First-principles data

HSE06+D3(BJ) predicts that C$_{18}$H$_{12}$N$_2$O$_2$ (space group C2) (at 4 GPa) has a calculated energy gap of 3.5 eV.
r²SCAN gives ordered In$_{0.2}$Ga$_{0.4}$Al$_{0.4}$P (space group C222) an atomic volume of 21 Å³ per atom.
CHGNet 0.3.0 (machine-learned potential) gives ScIrCoGe (space group F-43m) (at 15 GPa) an atomic volume of 14 Å³ per atom.
HISS predicts that ordered Ir$_2$Si$_{0.5}$Ge$_{0.5}$ (space group Pmn2$_1$) has an atomic volume of 13 Å³ per atom.
WC predicts that CrMnPt$_4$Al$_2$ intermetallic (space group P4/mmm) (remark: not the ground state) has an average DOS within approximately ±0.2 eV of the Fermi level of 0.627 states/eV per atom, a spin polarization near E$_F$ of 53.99 %, a maximum local spin moment of 3.493 μ_B, a magnetocrystalline anisotropy energy (positive for an easy axis) of -0.099 meV per atom, a uniaxial magnetocrystalline anisotropy constant K$_u$ (positive for easy axis) of -1.110 MJ/m³ and an orbital moment m$_{orb}$ of the most strongly magnetic element of 0.079 μ_B.
SevenNet-0 (machine-learned potential) predicts that AgBaPO$_4$ (space group I$\bar{4}$) has a formation enthalpy of -2.2 eV atom⁻¹.
N12 gives ordered In$_{0.2}$Ga$_{0.8}$P$_{0.6}$Sb$_{0.4}$ (space group Imm2) (-0.8% uniaxial strain along [001]) an atomic volume of 24 Å³ per atom.
DFT-LDA gives zirconium cobalt phosphide (ZrCo$_6$P$_4$) (space group P$\bar{6}$m2) (+2.4% biaxial strain in the (10-10) plane) an average DOS within approximately ±0.4 eV of the Fermi level of 0.706 states/eV per atom.
HSE06+D3(BJ) gives C$_{14}$H$_{14}$N$_4$O$_6$ (space group P$\bar{1}$) (remark: doubtful: the cell isn't fully relaxed) a calculated lowest direct bandgap of 3.529 eV.
GGA-PBEsol gives CrTa$_2$Ge$_3$C$_6$ (space group P3m1) a stiffness matrix element C13 of 94.37 GPa, a stiffness matrix element C33 of 353.1 GPa, a stiffness matrix element C44 of 52.38 GPa, a maximum local spin moment of 1.305 μ_B, a ν$_H$ of 0.298 and a longitudinal sound velocity v$_l$ (polycrystalline) of 6.239 km s⁻¹.
HSE predicts that ordered Ge$_{0.75}$Si$_{0.25}$ (space group Imm2) has a calculated energy gap of 0.7 eV.
DFT-LDA gives titanium chromium sulfide (TiCr$_2$S$_6$) (space group C2/m) (+1.5% uniaxial strain along [010]) an average DOS within approximately ±0.2 eV of the Fermi level of 0.466 states/eV per atom, a spin polarization near E$_F$ of 64.53 % and a maximum local spin moment of 2.633 μ_B.